Calculations on Ta3Ga (Pm-3n) with DFT-r2SCAN yield a volume per atom of 17.2 Å³ per atom.

Calculations on Ta2CSi (Pmc21) with r2SCAN+D3(BJ) yield a volume per atom of 13.8 Å³ per atom.

Calculations on ordered W0.5Mo0.5Al (Pmmm, No. 47) with revTPSS yield a volume per atom of 15.1 Å³ per atom.

Calculations on antiperovskite Sc3SnC with PET-OMAD-S (machine-learned potential) yield a volume per atom of 18.0 Å³ per atom.

Calculations on ordered Hf2.5Ti0.5Sn (I4/mmm, No. 139) with DFT (LDA) yield a volume per atom of 19.8 Å³ per atom.

Calculations on Y2RuNi (P4/mmm, No. 123) with rev-vdW-DF2 yield a volume per atom of 19.1 Å³ per atom.

Calculations on SrLaAsS (R3m, No. 160) with TM yield a volume per atom of 28.4 Å³ per atom.

Calculations on Cd2AsCl (I-42d, No. 122) with HISS yield a volume per atom of 29.3 Å³ per atom.